Simulation summary

calcite-type GaBO3 (R-3c) by r²SCAN => formation energy from the elements -2.33 eV per atom
PbS6Sc2Zr (C2/m) by r2SCAN+rVV10 => formation energy from the elements -1.78 eV per atom